polar orthorhombic HfO$_{2}$ (space group 29) with cation-site Sr at 3.12% and compensating O vacancies on 1.56% of the O sublattice ((001) film, -1% biaxial strain, Hf$_{31}$SrO$_{63}$ SQS cell, homogeneous polarization switching via Pbcm with O crossing the cation planes) was studied in r2SCAN (remark: not checked against measurements), where its switching barrier equals 168.2 meV per formula unit, its energy of the reversed state relative to the start, with the dopants left in place equals -0.1 meV per formula unit and its spontaneous polarization (half the charge switched along c) equals 66.2 μC/cm².

wurtzite GaN with Sc on 33.3% of the cation sites (stress-free, one quasi-random Ga32Sc16N48 cell, uniform polarization reversal through the layered hexagonal structure) was studied in LDA (remark: not checked against measurements), where its switching barrier equals 180.8 meV per formula unit and its energy of the reversed state relative to the start, with the dopants left in place equals 0.6 meV per formula unit.

wurtzite-structure Al$_{0.75}$Sc$_{0.25}$N with 16.7% of its cation sites occupied by La (film orientation (0001), biaxial strain -2%, one Al$_{28}$Sc$_{12}$La$_{8}$N$_{48}$ SQS, switching path: uniform, via layered hexagonal) was studied in r2SCAN+rVV10 (remark: not checked against measurements), where its switching barrier equals 389.6 meV per formula unit, its energy of the reversed state relative to the start, with the dopants left in place equals -7.4 meV per formula unit and its spontaneous polarization (half the charge switched along c) equals 114.8 μC/cm².

Within r2SCAN+rVV10, the polar Pca2₁ phase of HfO$_{2}$ with 6.25 cat.% Ce (film orientation (111), +2% biaxial strain, single quasi-random Hf$_{30}$Ce$_{2}$O$_{64}$ supercell, lowest unconstrained path located for switching 32 formula units) (remark: not checked against measurements; the saddle is unconfirmed) is found to have a switching barrier of 28.3 meV per formula unit.

wurtzite-structure AlN with 16.7% of its cation sites occupied by Gd (film orientation (0001), 0% biaxial strain, single quasi-random Al$_{40}$Gd$_{8}$N$_{48}$ supercell, lowest unconstrained path located for switching 48 formula units) was studied in LDA (remark: not checked against measurements), where its switching barrier equals 66.3 meV per formula unit.

wurtzite GaN with Sc on 25% of the cation sites ((0001) film at +2% biaxial strain, one quasi-random Ga36Sc12N48 cell, lowest unconstrained path found for polarization reversal in 48 formula units) was studied in r2SCAN+rVV10 (remark: not checked against measurements), where its switching barrier equals 83.7 meV per formula unit.

wurtzite-structure GaN with 16.7% of its cation sites occupied by B (film orientation (0001), -1% biaxial strain, single quasi-random Ga$_{40}$B$_{8}$N$_{48}$ supercell, lowest unconstrained path located for switching 48 formula units) was studied in LDA (remark: not checked against measurements), where its switching barrier equals 120.5 meV per formula unit.

Within LDA, wurtzite-structure AlN with 4.17% of its cation sites occupied by B (0 GPa, one Al$_{46}$B$_{2}$N$_{48}$ quasirandom supercell, spatially uniform +P to −P switching through P6_3/mmc) (remark: not checked against measurements) is found to have a switching barrier of 223.7 meV per formula unit and an energy of the reversed state relative to the start, with the dopants left in place of 0.0 meV per formula unit.

polar orthorhombic Hf$_{0.5}$Zr$_{0.5}$O$_{2}$ (space group 29) with cation-site Gd at 6.25% and compensating O vacancies on 1.56% of the O sublattice ((001) film, +3% biaxial strain, Hf$_{15}$Zr$_{15}$Gd$_{2}$O$_{63}$ SQS cell, homogeneous polarization switching via Pbcm with O crossing the cation planes) was studied in r2SCAN+rVV10 (remark: not checked against measurements), where its switching barrier equals 154.7 meV per formula unit, its energy of the reversed state relative to the start, with the dopants left in place equals 6.2 meV per formula unit and its spontaneous polarization (half the charge switched along c) equals 71.7 μC/cm².

Within PBEsol, lanthanum- and aluminum-doped Pca2_1 HfO$_{2}$ with the two dopants on 6.25% and 6.25% of the cation sites respectively and 3.12% of the O sites vacant for charge compensation (zero stress, single Hf$_{28}$La$_{2}$Al$_{2}$O$_{62}$ SQS cell, homogeneous polarization switching with polar and spacer layers interchanged) (remark: not checked against measurements; the polar phase is strongly distorted; includes an atom's hop to another site; the band's highest image may be no saddle) is found to have a switching barrier of 27.1 meV per formula unit.

Within PBEsol, the polar Pca2₁ phase of HfO$_{2}$ with 3.12 cat.% Ce (zero external stress, single Hf$_{31}$CeO$_{64}$ SQS cell, lowest-lying free (unconstrained) switching path found, 32-f.u. cell) (remark: not checked against measurements) is found to have a switching barrier of 60.2 meV per formula unit.

Within PBEsol, wurtzite GaN with Mg on 25% of the cation sites and Ti on 25% of the cation sites (stress-free, one quasi-random Ga24Mg12Ti12N48 cell, uniform polarization reversal through the layered hexagonal structure) (remark: not checked against measurements) is found to have a switching barrier of 130.4 meV per formula unit, an energy of the reversed state relative to the start, with the dopants left in place of 14.9 meV per formula unit and a spontaneous polarization (half the charge switched along c) of 118.8 μC/cm².

Within PBEsol, polar orthorhombic ZrO$_{2}$ (space group 29) with cation-site In at 6.25% and compensating O vacancies on 1.56% of the O sublattice (unstressed, one Zr$_{30}$In$_{2}$O$_{63}$ SQS, uniform polarization inversion, SA-type oxygen displacement across the cation planes, Pbcm structure on the path) (remark: not checked against measurements) is found to have a switching barrier of 147.4 meV per formula unit, an energy of the reversed state relative to the start, with the dopants left in place of 10.9 meV per formula unit and a spontaneous polarization (half the charge switched along c) of 67.0 μC/cm².

wurtzite-structure Al$_{0.67}$Sc$_{0.33}$N with 8.33% of its cation sites occupied by Y (film orientation (0001), +1% biaxial strain, single quasi-random Al$_{28}$Sc$_{16}$Y$_{4}$N$_{48}$ supercell, lowest unconstrained path located for switching 48 formula units) was studied in r2SCAN+rVV10 (remark: not checked against measurements), where its switching barrier equals 53.7 meV per formula unit.

Within r2SCAN, polar orthorhombic (Pca21) HfO2 with Y on 3.12% of the cation sites and Nb on 3.12% of the cation sites (stress-free, one quasi-random Hf30YNbO64 cell, uniform polarization reversal with oxygen crossing the cation planes, through Pbcm) (remark: not checked against measurements) is found to have a switching barrier of 176.1 meV per formula unit, an energy of the reversed state relative to the start, with the dopants left in place of 0.5 meV per formula unit and a spontaneous polarization (half the charge switched along c) of 69.3 μC/cm².

Within LDA, wurtzite-structure GaN containing 8.33 at.% calcium and 8.33 at.% hafnium relative to total cations (zero external stress, single Ga$_{40}$Ca$_{4}$Hf$_{4}$N$_{48}$ SQS cell, lowest-lying free (unconstrained) switching path found, 48-f.u. cell) (remark: not checked against measurements) is found to have a switching barrier of 92.4 meV per formula unit.